Formula, Symmetry, Functional, Result
Ac2NpN2Te2, C2/m, r2SCAN+rVV10 shifted to the HSE06 gap, n_b(589 nm) 1.82; real part of the refractive index at 589 nm with the electric field 12° off the a axis 2.77; n(589 nm) at 20° from c 2.90
Fe6OF11, Amm2, r2SCAN+U shifted to the HSE06 gap, refractive index n_a at 589 nm 1.79; n_b(589 nm) 1.64; refractive index at 589 nm for light polarized along c 1.70
BaHgSbH, P3m1, r2SCAN+rVV10 shifted to the HSE06 gap, refractive index for 589 nm light polarised normal to the c axis 3.69; refractive index at 589 nm for light polarized along c 3.56
Na2HgIn2Br6, C2/m, r2SCAN+rVV10 shifted to the HSE06 gap, n_b(589 nm) 2.02; real part of the refractive index at 589 nm with the electric field 13° off the a axis 2.07; n(589 nm) at 17° from c 2.10
Tl2ZrI2Br4, C2/m, r2SCAN+rVV10 shifted to the HSE06 gap, n_b(589 nm) 2.37; n(589 nm) at 25° from c 2.38; real part of the refractive index at 589 nm with the electric field 59° off the a axis 2.41
NaBaAs, P-62m, r2SCAN+rVV10 shifted to the HSE06 gap, refractive index for 589 nm light polarised normal to the c axis 3.54; refractive index at 589 nm for light polarized along c 3.24
C5H11NO5S, P-1, r2SCAN+rVV10 shifted to the HSE06 gap, "real part of the refractive index at 589 nm with the electric field 5° off the a axis 1.57; n (λ = 589 nm, E at 54° to b) 1.59; n(589 nm) at 28° from c 1.63"
LiTl2MnBr5, Cmc21, r2SCAN+U+rVV10 shifted to the HSE06 gap, refractive index n_a at 589 nm 2.16; n_b(589 nm) 2.16; refractive index at 589 nm for light polarized along c 2.12